{"formula": "monoclinic hafnium oxide", "case": "substitutional C impurity at the O site paired with a substitutional La impurity at the Hf site (C_O–La_Hf), charge +3, on the O site with 3 Hf at 2.04 to 2.14 Å, atom: O with 2 Hf at 1.96 to 2.11 Å and 1 La at 2.39 Å, 2.4 Å from the defect", "xc": "r2SCAN meta-GGA", "ground-state partial charge on oxygen from Bader analysis [e]": -1.28, "O Bader charge variation ΔQ with respect to the perfect lattice [e]": 0.01}
{"formula": "4H-silicon carbide", "case": "substitutional La impurity at the Si site (La_Si), 4H polytype, quasi-cubic Si site, q = 0, spin moment 1 μB, isotropic average", "xc": "PBEsol (partly with r2SCAN force constants) + T-matrix and Boltzmann transport", "remark": "the same calculation in r2SCAN missed its lab check; leaves out scattering by the defect's spin or reorientation; rough, as it's largely extrapolated to long waves; from a small supercell, whose images affect the defect strongly; the force constants are rough; sensitive to a small gap between the defect's levels", "phononic thermal conductivity at 300 K with 1 × 10²¹ defects per cubic centimetre [W m⁻¹ K⁻¹]": 28.1}
{"formula": "SiHBr3(ads) → SiBr3(ads) + H(ads) on HfSi(210) (Si termination, b < c < a setting)", "xc": "optB88-vdW//rev-vdW-DF2", "remark": "the same calculation in rev-vdW-DF2 missed its lab check; it probably has a faster way to split", "activation energy from the adsorbed reactant [eV]": 0.00, "energy of the activated complex relative to the reactant in the gas phase [eV]": -2.04}
{"formula": "amorphous In-Ga-O with In:Ga = 1:5", "case": "Ga atom (bonded to 5 O at 1.88 to 2.00 Å) (the lower in coupling of 2 such), non-defective cell, melt-quench realization 5", "xc": "LAK on r2SCAN geometries", "remark": "such values missed their lab check; a learned potential made the glass", "nuclear quadrupole coupling constant C_Q of ⁷¹Ga [MHz]": 9.9}